HSE06 gives interstitial C in wurtzite ZnO [P63mc] (remark: further charges may be stable) a transition level above valence band (+4/+2) of 1.37 eV, a transition level below conduction band (+4/+2) of 1.16 eV, a transition level above valence band (+2/+1) of 1.75 eV and a transition level below conduction band (+2/+1) of 0.78 eV.